Simulation summary

[RPA, on RPBE's structures] (0001)-oriented CsIr₂PtTe₆ surface (space group P3̄1m), sites: 1 (remark: relaxed again to a volume 10% larger than its try's): RPA adsorption energy of OOH = 3.81 eV